DFT results

At the r²SCAN level, In3Al2N5 (space group R3m) shows a theoretical least direct gap of 0.67 eV. In experiments on Al0.40In0.60N (alloy, P63mc), the optical gap is 2.3 eV (film, 298 K, apparent gap, high residual carrier concentration, optical transmittance).

At the HSE06 level, Y₄Zr₄O₅N₄I₆ (space group Immm, No. 71) shows a theoretical least direct gap of 2.53 eV and a theoretical band gap with spin-orbit coupling of 2.27 eV.

At the HSE06 level, cryolite-type Na₃CuF₆ shows a theoretical least direct gap of 4.45 eV.

According to r²SCAN, MgSe (space group Pnma, No. 62) has a theoretical least direct gap of 3.00 eV. Measurements on MgSe (zinc blende, F-43m) find a band gap of 4.05 eV (300 K).

At the HSEsol level, RbPaS₃ (space group Pnma, No. 62) shows a theoretical least direct gap of 2.75 eV, a theoretical band gap with spin-orbit coupling of 2.62 eV, a density of 4.77 g/cm³ and an energy above competing phases of 36 meV/atom.

According to r²SCAN, Cu₄MoO₅ (space group Cm, No. 8) has a theoretical least direct gap of 0.89 eV.

According to HSE06, InAlTeSe (space group R3m, No. 160) has a theoretical least direct gap of 0.97 eV.

At the HSE06 level, SF₂ (space group P4₂/mnm, No. 136) shows a theoretical least direct gap of 2.48 eV.